Simulation summary

1. Pd(100) surface kept at 250 K and dosed with silver at 0.2 ML/s: PBE hop and exchange barriers with kinetic Monte Carlo atoms swapped into the seed 0.0 %
2. Pd on Pd(100) at −2% strain, at 358 K and 0.001 ML/s: PBE hop and exchange barriers with kinetic Monte Carlo atoms swapped into the seed 0.0 %
3. Cu deposited on Cu(100) at 300 K at a rate of 0.02 ML/s: PBE hop and exchange barriers with kinetic Monte Carlo atoms swapped into the seed 0.0 %
4. Ag deposited on Ag(100) at 255 K at a rate of 0.5 ML/s: PBE hop and exchange barriers with kinetic Monte Carlo atoms swapped into the seed 0.0 %
5. Rh(100) surface kept at 350 K and dosed with copper at 0.1 ML/s: PBE hop and exchange barriers with kinetic Monte Carlo atoms swapped into the seed 0.0 %
6. Rh deposited on Rh(100) at 750 K at a rate of 10 ML/s: PBE hop and exchange barriers with kinetic Monte Carlo atoms swapped into the seed 0.0 %
7. Au/Pd(100) grown at −2% strain, 285 K and 0.01 ML s⁻¹: PBE hop and exchange barriers with kinetic Monte Carlo atoms swapped into the seed 0.0 %